DFT results

Compound; Symmetry; Case; Theory; Remark; Result
MgO; Fm-3m; S migration by the vacancy mechanism, path: the lowest for long-range travel, on O's site, paired with a vacancy of O, charge 0; GGA-PBEsol; "a rival form or path lies close; not checked against measurements"; "migration volume (positive if pressure raises the barrier) 8.8 Å³; slope of the migration barrier with tensile biaxial strain in the (001) plane (minimum over orientations) -205 meV/%; slope of the migration barrier with tensile biaxial strain in the (001) plane (maximum over orientations) -77 meV/%; slope of the migration barrier with tensile strain under uniaxial stress along [110] (minimum over orientations) -210 meV/%; slope of the migration barrier with tensile strain under uniaxial stress along [110] (maximum over orientations) 17 meV/%"
alpha-Al2O3; -; interstitial platinum diffusion, path: the lowest for long-range travel, charge +2; r²SCAN; "a change of spin could lower the barrier; a rival form or path lies close; not checked against measurements"; migration volume (positive if pressure raises the barrier) 6.4 Å³
tetragonal HfSiO4; No. 141; interstitial gold diffusion, path: the lowest for long-range travel along one line, charge -1; r²SCAN; "a rival form or path lies close; not checked against measurements"; "migration volume (positive if pressure raises the barrier) 0.8 Å³; slope of the migration barrier with tensile biaxial strain in the (001) plane -57 meV/%; slope of the migration barrier with tensile strain under uniaxial stress along [100] (minimum over orientations) -70 meV/%; slope of the migration barrier with tensile strain under uniaxial stress along [100] (maximum over orientations) 16 meV/%"
rhombohedral LaAlO3; R-3c; Ar migration by the interstitial mechanism, path: the lowest for long-range travel, charge 0; GGA-PBEsol; "rough, as the host's stress is far from linear; a rival form or path lies close; not checked against measurements"; "migration volume (positive if pressure raises the barrier) 3.1 Å³; slope of the migration barrier with tensile biaxial strain in the (001) plane -122 meV/%; slope of the migration barrier with tensile strain under uniaxial stress along [100] (minimum over orientations) -197 meV/%; slope of the migration barrier with tensile strain under uniaxial stress along [100] (maximum over orientations) 125 meV/%"
fluorite CaF2; -; diffusion of calcium-site zinc via calcium vacancies, path: the lowest for long-range travel, charge -2; GGA-PBEsol; "a rival form or path lies close; not checked against measurements"; "migration volume (positive if pressure raises the barrier) 13.3 Å³; slope of the migration barrier with tensile biaxial strain in the (001) plane (minimum over orientations) -167 meV/%; slope of the migration barrier with tensile biaxial strain in the (001) plane (maximum over orientations) -33 meV/%; slope of the migration barrier with tensile strain under uniaxial stress along [110] (minimum over orientations) -69 meV/%; slope of the migration barrier with tensile strain under uniaxial stress along [110] (maximum over orientations) 42 meV/%"
cubic Y2O3; No. 206; interstitial aluminum diffusion, path: the lowest for long-range travel, charge +1; HSE; "a rival form or path lies close; not checked against measurements"; "migration volume (positive if pressure raises the barrier) 6.3 Å³; slope of the migration barrier with tensile biaxial strain in the (001) plane (minimum over orientations) -99 meV/%; slope of the migration barrier with tensile biaxial strain in the (001) plane (maximum over orientations) 18 meV/%; slope of the migration barrier with tensile strain under uniaxial stress along [110] (minimum over orientations) -126 meV/%; slope of the migration barrier with tensile strain under uniaxial stress along [110] (maximum over orientations) 47 meV/%"
wurtzite BeO; P63mc; Ga migration by the vacancy mechanism, path: the lowest for long-range travel within one plane, on Be's site, paired with a vacancy of Be, charge -1; GGA-PBEsol; "a rival form or path lies close; not checked against measurements"; "migration volume (positive if pressure raises the barrier) 2.4 Å³; slope of the migration barrier with tensile biaxial strain in the (001) plane 25 meV/%; slope of the migration barrier with tensile strain under uniaxial stress along [100] (minimum over orientations) 3 meV/%; slope of the migration barrier with tensile strain under uniaxial stress along [100] (maximum over orientations) 18 meV/%"
rock-salt TaC; Fm-3m; In migration by the vacancy mechanism, path: the lowest for long-range travel, on Ta's site, paired with a vacancy of Ta; RPBE; "a rival form or path lies close; not checked against measurements"; "migration volume (positive if pressure raises the barrier) 8.0 Å³; slope of the migration barrier with tensile biaxial strain in the (001) plane (minimum over orientations) -393 meV/%; slope of the migration barrier with tensile biaxial strain in the (001) plane (maximum over orientations) -188 meV/%; slope of the migration barrier with tensile strain under uniaxial stress along [100] (minimum over orientations) -167 meV/%; slope of the migration barrier with tensile strain under uniaxial stress along [100] (maximum over orientations) 7 meV/%"
alpha-quartz GeO2; P3121; Pd migration by the interstitial mechanism, path: the lowest for long-range travel along one line, charge +2; HSE; "a rival form or path lies close; not checked against measurements"; "migration volume (positive if pressure raises the barrier) 3.7 Å³; slope of the migration barrier with tensile biaxial strain in the (001) plane 14 meV/%; slope of the migration barrier with tensile strain under uniaxial stress along [100] (minimum over orientations) -8 meV/%; slope of the migration barrier with tensile strain under uniaxial stress along [100] (maximum over orientations) 17 meV/%"